Calculations on an In atom (bonded to 6 O; 3.61 Å from the defect) at an O vacancy holding two H (charge 0; as two H on metals; the missing O was bonded to 1 In and 2 Zn; nearest metals Zn at 2.0 Å, In at 2.1 Å, Zn at 2.3 Å, In at 3.4 Å and In at 3.4 Å) in amorphous InZnO_x (In/Zn = 2/1) with LAK on r2SCAN geometries (remark: such values missed their lab check, which had only other elements; a learned potential made the glass; the sign means little, as η is near 1) yield a nuclear quadrupole interaction constant C_Q(¹¹⁵In) of 163 MHz. Calculations on an In atom (with a share of the trapped electrons; neighbours O at 2.13, 2.19, 2.21, 2.28 and 2.41 Å; nearest metal Ga at 2.63 Å; 1.92 Å from the defect) at an O vacancy (charge 0; the missing O was bonded to 1 In and 2 Ga; nearest metals Ga at 1.5 Å, In at 1.9 Å, Ga at 2.2 Å, Ga at 3.4 Å and Ga at 3.5 Å) in amorphous oxide with a metal composition of In:Ga:Zn = 3:2:1 with LAK on r2SCAN geometries (remark: such values missed their lab check, which had only other elements; a learned potential made the glass) yield a nuclear quadrupole interaction constant C_Q(¹¹⁵In) of -238 MHz and an electric field gradient asymmetry parameter of 0.58. With r²SCAN, we obtain for an In atom (bonded to 5 O at 2.08 to 2.27 Å) in amorphous oxide with a metal composition of In:Ga:Zn = 2:3:1 (undefected host, quenched structure no. 7) (remark: such values missed their lab check, which had only other elements; a learned potential made the glass) a nuclear quadrupole interaction constant C_Q(¹¹⁵In) of 320 MHz and an electric field gradient asymmetry parameter of 0.63. Calculations on an In atom (bonded to 6 O; 2.89 Å from the defect) at two interstitial H from a split H2 (charge 0; as one H on metal and a hydroxyl; the metals nearest to either H are Zn at 1.7 Å, Zn at 1.8 Å, In at 2.7 Å, Zn at 2.7 Å and Zn at 2.7 Å) in amorphous In-Ga-Zn oxide (In:Ga:Zn = 5:1:6) with r²SCAN (remark: such values missed their lab check, which had only other elements; a learned potential made the glass) yield a nuclear quadrupole interaction constant C_Q(¹¹⁵In) of -138 MHz and an electric field gradient asymmetry parameter of 0.83. With HSE06 on r2SCAN geometries, we obtain for an In atom (bonded to 5 O; 3.76 Å from the defect) at an O vacancy holding one H (charge -1; as H on metal; the missing O was bonded to 3 In and 1 Ga; nearest metals Ga at 1.8 Å, In at 2.2 Å, In at 2.4 Å, In at 2.5 Å and Ga at 3.4 Å) in amorphous oxide with a metal composition of In:Ga:Zn = 2:1:2 (remark: such values missed their lab check, which had only other elements; a learned potential made the glass; it may ionize in a larger cell; metals trap two of the electrons, and in HSE06 such forms are almost never as stable as charge +1) a nuclear quadrupole interaction constant C_Q(¹¹⁵In) of -210 MHz. With HSE06 on r2SCAN geometries, we obtain for an In atom (bonded to 6 O; 2.72 Å from the defect) at interstitial H (charge +1; as a hydroxyl; nearest metals In at 2.4 Å, In at 2.6 Å, In at 2.7 Å, In at 2.8 Å and In at 3.1 Å) in amorphous In-Ga-Zn oxide (In:Ga:Zn = 10:1:1) (remark: such values missed their lab check, which had only other elements; a learned potential made the glass; the sign means little, as η is near 1) a nuclear quadrupole interaction constant C_Q(¹¹⁵In) of -266 MHz. With LAK on r2SCAN geometries, we obtain for an In atom (with a share of the trapped electrons; neighbours O at 2.22, 2.27, 2.34 and 2.39 Å; H at 2.12 Å; nearest metal In at 2.84 Å; 1.73 Å from the defect) at an O vacancy holding one H (charge -1; as H on metal; the missing O was bonded to 2 In and 2 Zn; nearest metals In at 1.7 Å, Zn at 1.9 Å, In at 2.1 Å, Zn at 2.4 Å and Ga at 3.4 Å) in amorphous InGaZnO<sub>4</sub> generated with a cooling rate of 3 K/ps (remark: such values missed their lab check, which had only other elements; a learned potential made the glass; it may ionize in a larger cell; metals trap two of the electrons, and in HSE06 such forms are almost never as stable as charge +1; the sign means little, as η is near 1) a nuclear quadrupole interaction constant C_Q(¹¹⁵In) of -205 MHz and an electric field gradient asymmetry parameter of 0.83. Calculations on an In atom (bonded to 6 O; 2.34 Å from the defect) at an O vacancy (charge +2; the missing O was bonded to 2 In and 2 Zn; nearest metals Zn at 1.8 Å, In at 2.3 Å, In at 2.3 Å, Zn at 2.8 Å and Ga at 3.3 Å) in amorphous oxide with a metal composition of In:Ga:Zn = 1:1:2 with r²SCAN (remark: such values missed their lab check, which had only other elements; a learned potential made the glass) yield a nuclear quadrupole interaction constant C_Q(¹¹⁵In) of -247 MHz and an electric field gradient asymmetry parameter of 0.78. Calculations on an In atom (bonded to 5 O; 2.71 Å from the defect) at an O vacancy (charge +2; the missing O was bonded to 3 In; nearest metals In at 2.1 Å, In at 2.1 Å, In at 2.7 Å, Zn at 3.0 Å and In at 3.8 Å) in amorphous InZnO_x (In/Zn = 5/1) with LAK on r2SCAN geometries (remark: such values missed their lab check, which had only other elements; a learned potential made the glass) yield a nuclear quadrupole interaction constant C_Q(¹¹⁵In) of -315 MHz. Calculations on an In atom (bonded to 5 O; 3.18 Å from the defect) at an O vacancy holding two H (charge +2; as one H on metal and a hydroxyl; the missing O was bonded to 2 In and 1 Zn; nearest metals Zn at 1.9 Å, In at 2.0 Å, In at 2.0 Å, In at 3.2 Å and Zn at 3.9 Å) in amorphous InZnO_x (In/Zn = 1/2) with r²SCAN (remark: such values missed their lab check, which had only other elements; a learned potential made the glass) yield a nuclear quadrupole interaction constant C_Q(¹¹⁵In) of -186 MHz and an electric field gradient asymmetry parameter of 0.36. With LAK on r2SCAN geometries, we obtain for an In atom (bonded to 5 O; 3.35 Å from the defect) at an O vacancy (charge 0; the missing O was bonded to 2 Ga; nearest metals Ga at 1.6 Å, Ga at 1.7 Å, Ga at 2.6 Å, In at 3.3 Å and In at 3.5 Å) in amorphous InGaO_x (In/Ga = 1/2) (remark: such values missed their lab check, which had only other elements; a learned potential made the glass) a nuclear quadrupole interaction constant C_Q(¹¹⁵In) of 250 MHz. With LAK on r2SCAN geometries, we obtain for an In atom (bonded to 5 O; 3.33 Å from the defect) at an O vacancy holding two H (charge 0; as two H on metals; the missing O was bonded to 3 In; nearest metals In at 1.9 Å, In at 2.3 Å, In at 2.4 Å, Zn at 3.2 Å and Zn at 3.3 Å) in amorphous InZnO_x (In/Zn = 1/1) (remark: such values missed their lab check, which had only other elements; a learned potential made the glass; includes a lasting rearrangement of the glass) a nuclear quadrupole interaction constant C_Q(¹¹⁵In) of 155 MHz. Calculations on an In atom (bonded to 5 O; 2.60 Å from the defect) at interstitial H (charge +1; as a hydroxyl; nearest metals Zn at 2.3 Å, Zn at 2.4 Å, In at 2.6 Å, In at 2.8 Å and In at 2.9 Å) in amorphous InZnO_x (In/Zn = 1/3) with r²SCAN (remark: such values missed their lab check, which had only other elements; a learned potential made the glass) yield a nuclear quadrupole interaction constant C_Q(¹¹⁵In) of -210 MHz and an electric field gradient asymmetry parameter of 0.82. Calculations on an In atom (bonded to 6 O; 3.85 Å from the defect) at interstitial H (charge -1; as H on metal; nearest metals In at 1.8 Å, In at 2.2 Å, In at 2.8 Å, Ga at 3.6 Å and In at 3.6 Å) in amorphous In-Ga-Zn oxide (In:Ga:Zn = 3:1:1) with LAK on r2SCAN geometries (remark: such values missed their lab check, which had only other elements; a learned potential made the glass; the structure isn't a minimum in HSE06; usually not the lowest form at this charge; includes a lasting rearrangement of the glass) yield a nuclear quadrupole interaction constant C_Q(¹¹⁵In) of 135 MHz. Calculations on an In atom (neighbours O at 2.15, 2.18, 2.24 and 2.25 Å; H at 1.74 Å; nearest metal In at 3.18 Å; 1.74 Å from the defect) at two interstitial H from a split H2 (charge 0; as one H on metal and a hydroxyl; the metals nearest to either H are In at 1.7 Å, In at 2.7 Å, In at 2.8 Å, In at 2.9 Å and In at 3.2 Å) in amorphous-phase In<sub>2</sub>O<sub>3</sub> with HSE06 on r2SCAN geometries (remark: such values missed their lab check, which had only other elements; a learned potential made the glass; includes a lasting rearrangement of the glass) yield a nuclear quadrupole interaction constant C_Q(¹¹⁵In) of -407 MHz and an electric field gradient asymmetry parameter of 0.57. With HSE06 on r2SCAN geometries, we obtain for an In atom (bonded to 6 O; 3.31 Å from the defect) at an O vacancy holding two H (charge +2; as one H on metal and a hydroxyl; the missing O was bonded to 2 In and 2 Zn; nearest metals Zn at 1.9 Å, Zn at 1.9 Å, In at 2.6 Å, In at 2.9 Å and Zn at 3.3 Å) in amorphous In-Zn oxide (In:Zn = 1:5) (remark: such values missed their lab check, which had only other elements; a learned potential made the glass) a nuclear quadrupole interaction constant C_Q(¹¹⁵In) of -289 MHz.